Calculated properties

La4FeSb2S10 (Pbcm), neutral S vacancy, site 8e at 0.21 0.59 0.6, S-rich by r2SCAN => formation energy E_f 1.9 eV